| Crystal | Symmetry | Case | Functional | Remark | Result |
|---|---|---|---|---|---|
| Ti6CoSe2 | P31m | neutral Co-on-Ti antisite (12-fold site), 27-atom cell | hybrid DFT (HSE06) | - | average DOS within approximately ±0.4 eV of the Fermi level 0.492 states/eV per atom |
| MgBePo2 | P-4m2 | - | DFT (r2SCAN) | - | atomic volume 30.8 A^3/atom |
| HfSSe | P1 | P_Se (site 1 of 5), site fraction 1/10 | DFT-LDA | - | calculated maximum gap around the Fermi energy 0.402 eV; calculated ε(lowest unoccupied) − ε(highest occupied) 0.000 eV |
| TaSi2 | P3112 | W substituting for Ta, 1 in 9 | TPSS | - | average DOS within approximately ±0.4 eV of the Fermi level 0.296 states/eV per atom |
| PdAu2Zn2 | R-3m | - | DFT (PBEsol) | - | elastic tensor component C33 187.9 GPa; elastic tensor component C44 48.66 GPa; Voigt-Reuss-Hill Poisson ratio ν_VRH 0.380; longitudinal acoustic velocity (polycrystalline average) 3.868 km s⁻¹; aggregate shear-wave velocity V_S 1.702 km s⁻¹; Debye temperature Θ_D from the average sound velocity 231.4 K |
| HfPd4Zn5(1 1 0) slab | P4/mmm | 4.4 Å thick layer | HISS | - | average DOS within approximately ±0.2 eV of the Fermi level 0.423 states/eV per atom |
| CaLa2ZrO6(11-20) slab | R-3 | 8.9 Å thick layer | DFT-LDA | doubtful: it includes the strain energy of another functional's geometry | surface energy γ 1.15 J/m^2 |
| Cr4Al | - | (110) film, ~9 Å thick ({310} of the parent cubic lattice), outermost Cr replaced by V | HISS | - | average DOS within approximately ±0.2 eV of the Fermi level 0.448 states/eV per atom |
| ZrPd6Bi | P4/mmm | Cd_Bi, site fraction 1/4 | DFT (PBEsol) | - | average DOS within approximately ±0.4 eV of the Fermi level 0.313 states/eV per atom |
| Hf2Zr2TiSe10 | P3m1 | O_i[0], cell size N_atoms = 45 | r²SCANh | - | calculated maximum gap around the Fermi energy 0.673 eV; calculated ε(lowest unoccupied) − ε(highest occupied) 0.673 eV |
| Nb2CoIrPb2 | P-4m2 | - | DFT (r2SCAN) | - | G_H 60.54 GPa; Hill Young's modulus E_H 161.5 GPa; formation energy referenced to the F-43m phases of NbIrPb and NbCoPb 14.32 meV atom⁻¹; Voigt-Reuss-Hill Poisson ratio ν_VRH 0.334; longitudinal acoustic velocity (polycrystalline average) 4.480 km s⁻¹; aggregate shear-wave velocity V_S 2.240 km s⁻¹ |
| Sr8Ag(1 0 0) slab | I4/mmm | 13.7 Å thick layer | optB88-vdW | - | average DOS within approximately ±0.2 eV of the Fermi level 1.245 states/eV per atom |